| formula | symmetry | case | method | remark | result |
|---|---|---|---|---|---|
| MoCu$_3$ | P6$_3$/mmc | - | HSE | - | D(E) averaged from about 0.2 eV below to about 0.2 eV above E$_F$ 0.532 states/eV per atom |
| Cu$_2$Co | P$\bar{3}$m1 | - | optPBE-vdW | - | D(E) averaged from about 0.2 eV below to about 0.2 eV above E$_F$ 1.110 states/eV per atom; spin polarization ratio near the Fermi energy -70.63 %; largest on-site spin moment 1.511 Bohr magnetons |
| Y$_3$RuNi$_2$ | P4/mmm | - | r²SCAN | - | D(E) averaged from about 0.2 eV below to about 0.2 eV above E$_F$ 0.538 states/eV per atom; unscreened plasma energy averaged over polarisation directions 4.495 eV; in-plane Drude plasma frequency 3.973 eV; c-axis Drude plasma frequency 5.390 eV; ⟨ρλ⟩ (orientational average) 13.65 10⁻¹⁶ Ω m²; basal-plane ρλ 16.88 10⁻¹⁶ Ω m² |
| LaNi$_4$Ge | Cmmm | - | DFT-LDA | - | D(E) averaged from about 0.2 eV below to about 0.2 eV above E$_F$ 0.631 states/eV per atom |
| Sc$_2$PBi | P6$_3$/mmc | at 2 GPa | WC | - | D(E) averaged from about 0.2 eV below to about 0.2 eV above E$_F$ 0.534 states/eV per atom |
| CaMg$_2$Cu$_2$ | I4/mmm | - | r²SCAN | - | D(E) averaged from about 0.2 eV below to about 0.2 eV above E$_F$ 0.449 states/eV per atom |
| Pt$_5$Mg | P4/mmm | on the lattice of Pt5Ag | TPSS | - | D(E) averaged from about 0.2 eV below to about 0.2 eV above E$_F$ 1.217 states/eV per atom |
| V$_5$Ir | Cmmm | - | TPSS | - | D(E) averaged from about 0.2 eV below to about 0.2 eV above E$_F$ 0.667 states/eV per atom |
| W$_3$Fe$_5$ | P4/mmm | at 3 GPa | r²SCAN | - | D(E) averaged from about 0.2 eV below to about 0.2 eV above E$_F$ 0.518 states/eV per atom; spin polarization ratio near the Fermi energy 14.12 %; largest on-site spin moment 2.446 Bohr magnetons |
| BaMgAg | I4/mmm | - | PBEsol+SOC | - | D(E) averaged from about 0.2 eV below to about 0.2 eV above E$_F$ 0.771 states/eV per atom |
| Fe$_2$Co | I4/mmm | at 16 GPa | PBEsol+SOC | - | D(E) averaged from about 0.2 eV below to about 0.2 eV above E$_F$ 0.585 states/eV per atom; largest on-site spin moment 2.540 Bohr magnetons; maximum absolute local orbital moment 0.063 Bohr magnetons |
| Ca$_3$PdAs$_4$ | Immm | - | SCAN | doubtful | D(E) averaged from about 0.2 eV below to about 0.2 eV above E$_F$ 0.265 states/eV per atom |
| LaPtGe$_2$Si | I4mm | - | rev-vdW-DF2 | - | D(E) averaged from about 0.2 eV below to about 0.2 eV above E$_F$ 0.280 states/eV per atom; Hill shear modulus 43.01 GPa; isotropic Young's modulus in the Voigt–Reuss–Hill (VRH) scheme 112.9 GPa; c$_{11}$ 149.8 GPa; c$_{12}$ 79.00 GPa; c$_{13}$ 73.95 GPa |
| TaPt | Pmma | -1% uniaxial strain along [001] | GGA-PBEsol | - | D(E) averaged from about 0.2 eV below to about 0.2 eV above E$_F$ 0.796 states/eV per atom; average electron speed at the Fermi level 3.981 10⁵ m/s; strain-induced change in total energy 1.829 meV per atom; stress along the uniaxial loading direction (positive for tension) -3.665 GPa |
| TaN | P$\bar{6}$2m | - | HISS | - | D(E) averaged from about 0.2 eV below to about 0.2 eV above E$_F$ 0.059 states/eV per atom |
| Co$_3$Si | Fm$\bar{3}$m | - | GGA-PBEsol | - | D(E) averaged from about 0.2 eV below to about 0.2 eV above E$_F$ 1.367 states/eV per atom; average electron speed at the Fermi level 2.003 10⁵ m/s; spin polarization ratio near the Fermi energy -69.02 %; largest on-site spin moment 1.458 Bohr magnetons |